Computed values

DFT (r2SCAN) gives Ge at the Sb position in ZrSbSe in C2/m, #12 (site fraction 1/10) a mean density of states in a window of roughly ±0.4 eV centred on E_F of 0.222 states/eV per atom.